formula	symmetry	theory	first-neighbor distance r(V–Cl) [Å]	first-neighbor distance r(Cu–Cl) [Å]	first-neighbor distance r(Rb–Cl) [Å]
Rb2CuVCl6	P-3m1, #164	r2SCAN+U+rVV10	2.41	2.49	3.48